DFT results

DFT-LDA run on GeO8SiSn2 in Pmmm (remark: doubtful: it includes the strain energy of another functional's geometry) finished: enthalpy of mixing ΔH_mix from the Pmmm end members SnGeO4 and SnSiO4 = -1.717 meV atom⁻¹